Computed values

gallium(III) arsenide (GaAs) in F-43m, No. 216, ordered alloy with Al substituting for 1 of 8 Ga atoms, neutral Ga7AlAs8 supercell, space group F-43m, (111)[11-2] shear, all other stress components relaxed by r2SCAN => strain energy at 42% shear strain 289.2 meV/atom, strain energy at 45.5% shear strain 321.1 meV/atom
hexagonal molybdenum phosphide (MoP) in P-6m2, No. 187, WC-type, (0001)[2-1-10] shear, other stress components relaxed by r2SCAN => strain energy at 1.4% shear strain 1.5 meV/atom, strain energy at 3.5% shear strain 9.6 meV/atom, strain energy at 7% shear strain 37.9 meV/atom, strain energy at 10.5% shear strain 83.2 meV/atom, strain energy at 14% shear strain 143.0 meV/atom, strain energy at 17.5% shear strain 214.4 meV/atom
cubic rhodium silicide (RhSi) in P213, No. 198, B20 structure, relaxed shear on (001) along [110] by r2SCAN => strain energy at 1.4% shear strain 0.8 meV/atom, strain energy at 3.5% shear strain 5.0 meV/atom, strain energy at 7% shear strain 19.8 meV/atom, strain energy at 10.5% shear strain 43.8 meV/atom, strain energy at 14% shear strain 75.6 meV/atom, strain energy at 17.5% shear strain 113.7 meV/atom
cubic zirconium mononitride (ZrN) in Fm-3m, No. 225, stretched equally in all directions within (111), thickness unconstrained by r2SCAN (remark: past the first instability in r2SCAN) => strain energy E_s at biaxial strain ε = 20% 931.7 meV/atom
W in Pm-3n, A15 structure, in tension along [100], other stresses relaxed by r2SCAN => strain energy at 1% tensile strain 2.8 meV/atom, strain energy at 2.5% tensile strain 16.8 meV/atom, strain energy at 5% tensile strain 63.2 meV/atom, strain energy at 7.5% tensile strain 132.4 meV/atom, strain energy at 10% tensile strain 217.9 meV/atom, strain energy at 12.5% tensile strain 312.5 meV/atom
hexagonal hafnium diboride (HfB2) in P6/mmm, No. 191, AlB2-type, (0001)[1-100] shear, other stress components relaxed by r2SCAN => strain energy at 1.4% shear strain 1.6 meV/atom, strain energy at 3.5% shear strain 10.3 meV/atom, strain energy at 7% shear strain 40.5 meV/atom, strain energy at 10.5% shear strain 88.9 meV/atom, strain energy at 14% shear strain 153.2 meV/atom, strain energy at 17.5% shear strain 230.2 meV/atom
hexagonal titanium disilicide (TiSi2) in P6222, No. 180, C40, tension ∥ [0001], all other σ_ij = 0 by r2SCAN => strain energy at 1% tensile strain 1.7 meV/atom, strain energy at 2.5% tensile strain 10.5 meV/atom, strain energy at 5% tensile strain 39.7 meV/atom, strain energy at 7.5% tensile strain 84.0 meV/atom, strain energy at 10% tensile strain 140.1 meV/atom
hexagonal tantalum mononitride (TaN) in P-6m2, No. 187, WC structure, under uniaxial tensile stress along [2-1-13] by r2SCAN => strain energy at 1% tensile strain 2.0 meV/atom, strain energy at 2.5% tensile strain 12.0 meV/atom, strain energy at 5% tensile strain 44.9 meV/atom, strain energy at 7.5% tensile strain 94.2 meV/atom, strain energy at 10% tensile strain 155.7 meV/atom, strain energy at 12.5% tensile strain 225.5 meV/atom
AlAs in F-43m, in compression along [110], other stresses relaxed by r2SCAN => stored elastic energy at 0.8% strain in compression 0.5 meV/atom, stored elastic energy at 2% strain in compression 3.5 meV/atom, stored elastic energy at 4% strain in compression 14.4 meV/atom, stored elastic energy at 6% strain in compression 33.7 meV/atom, stored elastic energy at 8% strain in compression 62.3 meV/atom, stored elastic energy at 10% strain in compression 101.1 meV/atom
cubic ruthenium metal (Ru) in Fm-3m, No. 225, pure shear stress on the (111) plane in the [11-2] direction by r2SCAN (remark: past the first instability in r2SCAN) => strain energy at 10.5% shear strain 70.0 meV/atom, strain energy at 14% shear strain 123.2 meV/atom, strain energy at 17.5% shear strain 187.0 meV/atom, strain energy at 21% shear strain 257.3 meV/atom, strain energy at 24.5% shear strain 328.2 meV/atom
cubic gallium(III) nitride (GaN) in F-43m, No. 216, tensile loading in the [111] direction, uniaxial stress state by r2SCAN => strain energy at 1% tensile strain 1.3 meV/atom, strain energy at 2.5% tensile strain 8.2 meV/atom, strain energy at 5% tensile strain 32.0 meV/atom, strain energy at 7.5% tensile strain 69.8 meV/atom, strain energy at 10% tensile strain 119.0 meV/atom, strain energy at 12.5% tensile strain 176.0 meV/atom
tetragonal copper dialuminide (CuAl2) in I4/mcm, No. 140, C16, tension ∥ [100], all other σ_ij = 0 by r2SCAN => strain energy at 9.4% tensile strain 55.4 meV/atom, strain energy at 10% tensile strain 61.5 meV/atom, strain energy at 11.2% tensile strain 74.0 meV/atom, strain energy at 11.9% tensile strain 80.2 meV/atom, strain energy at 12.5% tensile strain 86.2 meV/atom
cubic boron phosphide (BP) in F-43m, No. 216, tensile loading in the [100] direction, uniaxial stress state by r2SCAN (remark: past the first instability in r2SCAN) => strain energy at 30% tensile strain 910.6 meV/atom, strain energy at 32.5% tensile strain 1039.8 meV/atom, strain energy at 35% tensile strain 1170.3 meV/atom, strain energy at 37.5% tensile strain 1300.7 meV/atom, strain energy at 40% tensile strain 1428.7 meV/atom
CdS in F-43m, in tension along [100], other stresses relaxed by r2SCAN => strain energy at 1% tensile strain 0.2 meV/atom, strain energy at 2.5% tensile strain 1.4 meV/atom, strain energy at 5% tensile strain 5.8 meV/atom, strain energy at 7.5% tensile strain 13.6 meV/atom, strain energy at 10% tensile strain 25.2 meV/atom, strain energy at 12.5% tensile strain 40.9 meV/atom
hexagonal indium(III) phosphide (InP) in P63mc, No. 186, wurtzite-type, sheared along [1-100] on (0001) with the remaining stresses relaxed to zero by r2SCAN => strain energy at 1.4% shear strain 0.4 meV/atom, strain energy at 3.5% shear strain 2.8 meV/atom, strain energy at 7% shear strain 11.0 meV/atom, strain energy at 10.5% shear strain 24.5 meV/atom, strain energy at 14% shear strain 42.9 meV/atom, strain energy at 17.5% shear strain 65.8 meV/atom
AuSn in P63/mmc, NiAs-type structure, in shear on (0001) along [1-100], other stresses relaxed by r2SCAN => strain energy at 1.4% shear strain 0.4 meV/atom, strain energy at 3.5% shear strain 2.4 meV/atom, strain energy at 7% shear strain 9.2 meV/atom, strain energy at 10.5% shear strain 19.7 meV/atom, strain energy at 12.2% shear strain 26.2 meV/atom, strain energy at 13% shear strain 29.3 meV/atom